DFT results

compound & case & theory & remark & shortest bond length O-Zn [Å] & longest bond length O-Zn [Å] & bond length O-Si (to the adsorbate) [Å] \\
\hline
bare wurtzite ZnO(10-10) & surface O atom (bonded to 3 Zn, and to Si of the adsorbate; 0.1 Å below the adsorbate-free surface's top heavy atom) beside reacted Si2H6 (split into H4Si2 (on O and Zn) and 2 × H (on Zn)), coverage 0.75 per nm² & r²SCAN+rVV10 & other products may be lower & 2.01 & 2.15 & 1.68 \\